Task: estimate the PBEsol result for FeNi5 in Cmmm, #65.
Answer: volume 10.5 Å³ per atom

Q: What does HSE06 give for Pb4HgO5 in I4/m, #87?
A: The computed smallest direct gap is 1.705 eV and the median energy of the optical transitions is 4.381 eV.